compound & space group & system & functional & remark & result \\
\hline
rutile SnO2 & P42/mnm & N substituting for O, under -0.8% of biaxial strain in the (001) plane, 1 in 16 & LDA & - & net μ_spin per cell 1 Bohr magnetons; highest spin magnetic moment among all atomic sites 0.933 Bohr magnetons \\
Bi2Si3O9 & P63/m & Pb substituting for Bi, 1 in 4 & PBEsol & doubtful: the moment doesn't fit the electron count, so bands are partly filled on this k-mesh & net μ_spin per cell 0.542 Bohr magnetons; highest spin magnetic moment among all atomic sites 0.103 Bohr magnetons \\
beta-Si3N4 & P63/m & C substituting for N (site 1 of 2), 1 in 24 & PBEsol & - & net μ_spin per cell 1 Bohr magnetons; highest spin magnetic moment among all atomic sites 0.364 Bohr magnetons \\
HfZrO4 & P21/m & neutral Hf vacancy, 24-atom cell & PBE & doubtful: the run may have ended in a false, metastable or unconverged electronic or spin state & net μ_spin per cell 2.036 Bohr magnetons; highest spin magnetic moment among all atomic sites 0.511 Bohr magnetons \\
Ge5 N8 Si1 & Pm & neutral missing Ge atom (site 3 of 5), 28-atom supercell & LDA & - & net μ_spin per cell 4.001 Bohr magnetons; highest spin magnetic moment among all atomic sites 0.728 Bohr magnetons \\
Al2 Ga1 In1 N4 & P3m1 & Zn substitutional on Ga, 1 out of 4 & PBEsol+D3 & doubtful & net μ_spin per cell 0.043 Bohr magnetons; highest spin magnetic moment among all atomic sites 0.005 Bohr magnetons \\
Al2 Se1 Te1 & P6₃mc & As substitutional on Se, 1 out of 8 & LDA & doubtful: the moment doesn't fit the electron count, so bands are partly filled on this k-mesh & net μ_spin per cell 0.555 Bohr magnetons; highest spin magnetic moment among all atomic sites 0.048 Bohr magnetons \\
PbSn4Se5 & I4/mmm & As substituting for Se (next to 4 Pb and 2 Sn), 20% As & LDA & doubtful & net μ_spin per cell 0.000 Bohr magnetons; highest spin magnetic moment among all atomic sites 0.000 Bohr magnetons \\
K6 O7 Si2 & P2₁/c & neutral H interstitial, 30-atom supercell & PBEsol & - & net μ_spin per cell 0.944 Bohr magnetons; highest spin magnetic moment among all atomic sites 0.052 Bohr magnetons \\
Mg2Hg2TeSe3 & R3m & P substituting for Se (site 2 of 3), 1 in 12 & r2SCAN & doubtful: the moment doesn't fit the electron count, so bands are partly filled on this k-mesh & net μ_spin per cell 0.556 Bohr magnetons; highest spin magnetic moment among all atomic sites 0.076 Bohr magnetons \\
Al1 Ga2 N6 Sc3 & P3m1 & Zn substitutional on Ga (site 1 of 2), 1 out of 6 & PBE & doubtful & net μ_spin per cell 0.987 Bohr magnetons \\
Ge1 Mg4 O8 Si1 & Ima2 & neutral missing Mg atom (site 3 of 4), 28-atom supercell & LDA & - & net μ_spin per cell 2 Bohr magnetons; highest spin magnetic moment among all atomic sites 0.306 Bohr magnetons \\
Ge3 Ru4 Si1 & R3 & Co substitutional on Ru (next to 6 Ge, 6 Ru and 1 Si), 1 out of 16 & rSCAN & doubtful: the moment doesn't fit the electron count, so bands are partly filled on this k-mesh & net μ_spin per cell 1.559 Bohr magnetons; highest spin magnetic moment among all atomic sites 1.319 Bohr magnetons \\
Ga1 N1 & I-4m2 & C substitutional on N, -2.4% (001) epitaxial strain, dopant fraction 1/16 & PBEsol & doubtful: the moment doesn't fit the electron count, so bands are partly filled on this k-mesh & net μ_spin per cell 0.500 Bohr magnetons; highest spin magnetic moment among all atomic sites 0.103 Bohr magnetons \\
S2 Se2 Si1 Sn1 & C2 & Bi substitutional on Si, doped at 1 in 5, biaxially strained by +3% in the (001) plane (tetragonal {110}) & PBE & - & net μ_spin per cell 1 Bohr magnetons; highest spin magnetic moment among all atomic sites 0.267 Bohr magnetons \\
Bi2 Fe1 La1 O6 & R3 & neutral Fe-on-Bi antisite (site 1 of 2), 30-atom supercell & PBE+U & - & net μ_spin per cell 20 Bohr magnetons; highest spin magnetic moment among all atomic sites 3.891 Bohr magnetons \\